monoclinic HfO2 (P21/c), Sc on Hf's site next to Si on Hf's site, charge 0, spin 1/2, about C1 symmetry, nucleus: Hf with 7 O at 2.02 to 2.33 Å, 3.54 Å from the atom with the most spin | PBEsol on HSE06 geometries (remark: a lower, rearranged state exists; the isotropic part lacks core polarization) | ¹⁷⁷Hf isotropic hyperfine parameter a_iso -9.27 MHz | ¹⁷⁷Hf dipolar HFC A_dip (A∥ = A_iso + 2A_dip) 0.69 MHz